First-principles data

amorphous LaAlO3, Sb-on-Al substitution (SbAl), site-averaged
functional: HSE06 hybrid DFT
remark: this method failed its lab check; a learned potential made the glass
effective U for charge state +1: -0.86 eV
effective U for charge state 0: 2.31 eV